First-principles data

[r²SCAN + T-matrix and Boltzmann transport] 4H-carborundum, strontium substitutional on silicon (SrSi), 4H polytype, quasi-cubic (k) Si site, charge -2, no free-carrier scattering, 1e20 defects/cm³ (remark: this method missed its lab check on dopants that give free carriers; the defect's scattering is probably a little low): mean phonon-defect scattering rate from the force-constant change alone (2 THz) = 0.87 ns⁻¹, mean phonon-defect scattering rate from the force-constant change alone (3 THz) = 6.5 ns⁻¹, mean phonon-defect scattering rate from the force-constant change alone (4 THz) = 70 ns⁻¹, mean phonon-defect scattering rate from the force-constant change alone (6 THz) = 170 ns⁻¹, mean phonon-defect scattering rate from the force-constant change alone (8 THz) = 140 ns⁻¹, mean phonon-defect scattering rate from the force-constant change alone (12 THz) = 82 ns⁻¹
[HSE06 (partly with r²SCAN force constants) + T-matrix and Boltzmann transport] germanium, interstitial lithium (Li(i)), charge +1, no free-carrier scattering, 1e20 defects/cm³ (remark: the same calculation in r2SCAN missed its lab check on dopants that give free carriers): mean phonon-defect scattering rate from the force-constant change alone (0.5 THz) = 0.00094 ns⁻¹, mean phonon-defect scattering rate from the force-constant change alone (1 THz) = 0.021 ns⁻¹, mean phonon-defect scattering rate from the force-constant change alone (1.5 THz) = 0.17 ns⁻¹, mean phonon-defect scattering rate from the force-constant change alone (2 THz) = 3.3 ns⁻¹, mean phonon-defect scattering rate from the force-constant change alone (3 THz) = 20 ns⁻¹, mean phonon-defect scattering rate from the force-constant change alone (4 THz) = 24 ns⁻¹
[HSE06 (partly with r²SCAN force constants) + T-matrix and Boltzmann transport] cubic diamond (carbon), interstitial hydrogen (H(i)), charge -1, no free-carrier scattering, 1e20 defects/cm³ (remark: the same calculation in r2SCAN missed its lab check on dopants that give free carriers; from a small supercell, whose images affect the defect strongly): mean phonon-defect scattering rate from the force-constant change alone (4 THz) = 0.15 ns⁻¹, mean phonon-defect scattering rate from the force-constant change alone (6 THz) = 0.82 ns⁻¹, mean phonon-defect scattering rate from the force-constant change alone (8 THz) = 3.0 ns⁻¹, mean phonon-defect scattering rate from the force-constant change alone (12 THz) = 24 ns⁻¹, mean phonon-defect scattering rate from the force-constant change alone (16 THz) = 90 ns⁻¹, mean phonon-defect scattering rate from the force-constant change alone (24 THz) = 57 ns⁻¹
[HSE06 (partly with r²SCAN force constants) + T-matrix and Boltzmann transport] zinc-blende Ge0.5Si0.5 (#216), erbium substitutional on silicon (ErSi), ordered model, charge +1, Er relaxed off the site, no free-carrier scattering, 1e20 defects/cm³ (remark: the same calculation in r2SCAN missed its lab check on dopants that give free carriers; rough, as its electronic state depends on the k-points; the real, disordered material conducts heat much less well): mean phonon-defect scattering rate from the force-constant change alone (0.5 THz) = 0.077 ns⁻¹, mean phonon-defect scattering rate from the force-constant change alone (1 THz) = 1.4 ns⁻¹, mean phonon-defect scattering rate from the force-constant change alone (1.5 THz) = 62 ns⁻¹, mean phonon-defect scattering rate from the force-constant change alone (2 THz) = 110 ns⁻¹, mean phonon-defect scattering rate from the force-constant change alone (3 THz) = 150 ns⁻¹, mean phonon-defect scattering rate from the force-constant change alone (4 THz) = 110 ns⁻¹
[PBEsol (partly with r²SCAN force constants) + T-matrix and Boltzmann transport] β-trisilicon tetranitride, phosphorus substitutional on silicon (PSi), charge +1, no free-carrier scattering, 1e20 defects/cm³ (remark: the same calculation in r2SCAN missed its lab check on dopants that give free carriers; the defect's scattering is probably a little low; this method makes the pure crystal's conductivity far too high): mean phonon-defect scattering rate from the force-constant change alone (2 THz) = 0.049 ns⁻¹, mean phonon-defect scattering rate from the force-constant change alone (3 THz) = 0.47 ns⁻¹, mean phonon-defect scattering rate from the force-constant change alone (4 THz) = 0.76 ns⁻¹, mean phonon-defect scattering rate from the force-constant change alone (6 THz) = 4.8 ns⁻¹, mean phonon-defect scattering rate from the force-constant change alone (8 THz) = 16 ns⁻¹, mean phonon-defect scattering rate from the force-constant change alone (12 THz) = 26 ns⁻¹
[PBEsol (partly with r²SCAN force constants) + T-matrix and Boltzmann transport] MgO (Fm-3m), Au on Mg's site, charge -1, no free-carrier scattering, 1e20 defects/cm³ (remark: the same calculation in r2SCAN missed its lab check on dopants that give free carriers; the defect's scattering is probably a little low): mean phonon-defect scattering rate from the force-constant change alone (2 THz) = 1.3 ns⁻¹, mean phonon-defect scattering rate from the force-constant change alone (3 THz) = 6.6 ns⁻¹, mean phonon-defect scattering rate from the force-constant change alone (4 THz) = 130 ns⁻¹, mean phonon-defect scattering rate from the force-constant change alone (6 THz) = 73 ns⁻¹, mean phonon-defect scattering rate from the force-constant change alone (8 THz) = 140 ns⁻¹, mean phonon-defect scattering rate from the force-constant change alone (12 THz) = 190 ns⁻¹
[PBEsol (partly with r²SCAN force constants) + T-matrix and Boltzmann transport] indium monophosphide, carbon substitutional on indium (CIn), charge +1, no free-carrier scattering, 1e20 defects/cm³ (remark: the same calculation in r2SCAN missed its lab check on dopants that give free carriers; the defect's scattering is probably a little low): mean phonon-defect scattering rate from the force-constant change alone (0.5 THz) = 0.027 ns⁻¹, mean phonon-defect scattering rate from the force-constant change alone (1 THz) = 1.2 ns⁻¹, mean phonon-defect scattering rate from the force-constant change alone (1.5 THz) = 22 ns⁻¹, mean phonon-defect scattering rate from the force-constant change alone (2 THz) = 66 ns⁻¹, mean phonon-defect scattering rate from the force-constant change alone (3 THz) = 81 ns⁻¹
[r²SCAN + T-matrix and Boltzmann transport] α-aluminum(III) oxide (#167), copper substitutional on aluminum (CuAl), neutral, 2 unpaired electrons, 1e20 defects/cm³ (remark: this method missed its lab check; leaves out scattering by the defect's spin or reorientation): mean phonon-defect scattering rate from the force-constant change alone (2 THz) = 0.046 ns⁻¹, mean phonon-defect scattering rate from the force-constant change alone (3 THz) = 0.25 ns⁻¹, mean phonon-defect scattering rate from the force-constant change alone (4 THz) = 0.82 ns⁻¹, mean phonon-defect scattering rate from the force-constant change alone (6 THz) = 5.3 ns⁻¹, mean phonon-defect scattering rate from the force-constant change alone (8 THz) = 16 ns⁻¹, mean phonon-defect scattering rate from the force-constant change alone (12 THz) = 32 ns⁻¹
[HSE06 (partly with r²SCAN force constants) + T-matrix and Boltzmann transport] wurtzite ZnO (P63mc), interstitial H, charge +1, no free-carrier scattering, 1e20 defects/cm³ (remark: the same calculation in r2SCAN missed its lab check on dopants that give free carriers; the defect's scattering is probably a little low; rough, as an atom is too loosely held to be harmonic): mean phonon-defect scattering rate from the force-constant change alone (1.5 THz) = 55 ns⁻¹, mean phonon-defect scattering rate from the force-constant change alone (2 THz) = 130 ns⁻¹, mean phonon-defect scattering rate from the force-constant change alone (3 THz) = 59 ns⁻¹, mean phonon-defect scattering rate from the force-constant change alone (4 THz) = 56 ns⁻¹
[HSE06 (partly with r²SCAN force constants) + T-matrix and Boltzmann transport] monoclinic HfO2 (P21/c), P on Hf's site, charge -1, P relaxed off the site, no free-carrier scattering, 1e20 defects/cm³ (remark: the same calculation in r2SCAN missed its lab check on dopants that give free carriers; the defect's scattering is probably a little low; the host's anharmonic force constants fit less well than usual): mean phonon-defect scattering rate from the force-constant change alone (1.5 THz) = 3.3 ns⁻¹, mean phonon-defect scattering rate from the force-constant change alone (2 THz) = 14 ns⁻¹, mean phonon-defect scattering rate from the force-constant change alone (3 THz) = 66 ns⁻¹, mean phonon-defect scattering rate from the force-constant change alone (4 THz) = 72 ns⁻¹, mean phonon-defect scattering rate from the force-constant change alone (6 THz) = 84 ns⁻¹, mean phonon-defect scattering rate from the force-constant change alone (8 THz) = 100 ns⁻¹
[PBEsol (partly with r²SCAN force constants) + T-matrix and Boltzmann transport] aluminium nitride, interstitial carbon (C(i)), charge -2, no free-carrier scattering, 1e20 defects/cm³ (remark: the same calculation in r2SCAN missed its lab check on dopants that give free carriers; the defect's scattering is probably a little low; from a small supercell, whose images affect the defect strongly): mean phonon-defect scattering rate from the force-constant change alone (2 THz) = 1.8 ns⁻¹, mean phonon-defect scattering rate from the force-constant change alone (3 THz) = 10 ns⁻¹, mean phonon-defect scattering rate from the force-constant change alone (4 THz) = 39 ns⁻¹, mean phonon-defect scattering rate from the force-constant change alone (6 THz) = 180 ns⁻¹, mean phonon-defect scattering rate from the force-constant change alone (8 THz) = 140 ns⁻¹, mean phonon-defect scattering rate from the force-constant change alone (12 THz) = 130 ns⁻¹
[HSE06 (partly with r²SCAN force constants) + T-matrix and Boltzmann transport] beta-Ga2O3 (C2/m), interstitial H, charge +1, no free-carrier scattering, 1e20 defects/cm³ (remark: the same calculation in r2SCAN missed its lab check on dopants that give free carriers; the defect's scattering is probably a little low): mean phonon-defect scattering rate from the force-constant change alone (1.5 THz) = 0.33 ns⁻¹, mean phonon-defect scattering rate from the force-constant change alone (2 THz) = 1.4 ns⁻¹, mean phonon-defect scattering rate from the force-constant change alone (3 THz) = 5.9 ns⁻¹, mean phonon-defect scattering rate from the force-constant change alone (4 THz) = 38 ns⁻¹, mean phonon-defect scattering rate from the force-constant change alone (6 THz) = 44 ns⁻¹
[HSE06 (partly with r²SCAN force constants) + T-matrix and Boltzmann transport] diamond cubic Si (Fd-3m), Zr on Si's site, neutral, Zr relaxed off the site, 1e20 defects/cm³ (remark: the same calculation in r2SCAN missed its lab check; from a small supercell, whose images affect the defect strongly): mean phonon-defect scattering rate from the force-constant change alone (1 THz) = 0.23 ns⁻¹, mean phonon-defect scattering rate from the force-constant change alone (1.5 THz) = 1.3 ns⁻¹, mean phonon-defect scattering rate from the force-constant change alone (2 THz) = 4.9 ns⁻¹, mean phonon-defect scattering rate from the force-constant change alone (3 THz) = 71 ns⁻¹, mean phonon-defect scattering rate from the force-constant change alone (4 THz) = 200 ns⁻¹, mean phonon-defect scattering rate from the force-constant change alone (6 THz) = 130 ns⁻¹
[PBEsol (partly with r²SCAN force constants) + T-matrix and Boltzmann transport] bixbyite In2O3 (Ia-3), V on In's site, C2-symmetric In site, charge +2, no free-carrier scattering, 1e20 defects/cm³ (remark: the same calculation in r2SCAN missed its lab check on dopants that give free carriers; the defect's scattering is probably a little low): mean phonon-defect scattering rate from the force-constant change alone (0.5 THz) = 0.061 ns⁻¹, mean phonon-defect scattering rate from the force-constant change alone (1 THz) = 0.95 ns⁻¹, mean phonon-defect scattering rate from the force-constant change alone (1.5 THz) = 5.0 ns⁻¹, mean phonon-defect scattering rate from the force-constant change alone (2 THz) = 20 ns⁻¹, mean phonon-defect scattering rate from the force-constant change alone (3 THz) = 100 ns⁻¹, mean phonon-defect scattering rate from the force-constant change alone (4 THz) = 100 ns⁻¹
[PBEsol (partly with r²SCAN force constants) + T-matrix and Boltzmann transport] BN (F-43m), As on N's site, neutral, 1e20 defects/cm³ (remark: the same calculation in r2SCAN missed its lab check): mean phonon-defect scattering rate from the force-constant change alone (3 THz) = 0.027 ns⁻¹, mean phonon-defect scattering rate from the force-constant change alone (4 THz) = 0.087 ns⁻¹, mean phonon-defect scattering rate from the force-constant change alone (6 THz) = 0.51 ns⁻¹, mean phonon-defect scattering rate from the force-constant change alone (8 THz) = 1.9 ns⁻¹, mean phonon-defect scattering rate from the force-constant change alone (12 THz) = 15 ns⁻¹, mean phonon-defect scattering rate from the force-constant change alone (16 THz) = 69 ns⁻¹
[HSE06 (partly with r²SCAN force constants) + T-matrix and Boltzmann transport] gallium mononitride, erbium substitutional on gallium (ErGa), neutral, 1e20 defects/cm³ (remark: the same calculation in r2SCAN missed its lab check; from a small supercell, whose images affect the defect strongly): mean phonon-defect scattering rate from the force-constant change alone (1 THz) = 0.14 ns⁻¹, mean phonon-defect scattering rate from the force-constant change alone (1.5 THz) = 0.79 ns⁻¹, mean phonon-defect scattering rate from the force-constant change alone (2 THz) = 2.9 ns⁻¹, mean phonon-defect scattering rate from the force-constant change alone (3 THz) = 30 ns⁻¹, mean phonon-defect scattering rate from the force-constant change alone (4 THz) = 82 ns⁻¹, mean phonon-defect scattering rate from the force-constant change alone (6 THz) = 20 ns⁻¹